compound	space group	functional	density of states within about 0.4 eV of the Fermi level [states/eV per atom]
Ni6PSn2	No. 189	DFT (LDA)	0.278